First-principles data

When AgGa6Al3 (Cmc21) is calculated with r2SCAN, the 4d orbital population per Ag atom (occupied states) is 9.7, the centre of gravity of the occupied Ag 4d states with respect to the Fermi energy is -5.40 eV, the 4s orbital population per Ga atom (occupied states) is 1.2, the centre of gravity of the occupied Ga 4s states with respect to the Fermi energy is -5.88 eV, the 4p orbital population per Ga atom (occupied states) is 2.0 and the centre of gravity of the occupied Ga 4p states with respect to the Fermi energy is -3.81 eV. When Na₂LiMnF₆ (P2₁/c) is calculated with r²SCAN+U, the Li quadrupolar coupling magnitude is 0.182 MHz, the maximum lithium nuclear quadrupole resonance (NQR) frequency is 0.093 MHz, the Mn-site Vzz is -9.15 ×10²¹ V/m², the EFG asymmetry parameter η at the Mn site is 0.13, the Mn quadrupolar coupling magnitude is 73.0 MHz and the maximum manganese nuclear quadrupole resonance (NQR) frequency is 21.8 MHz.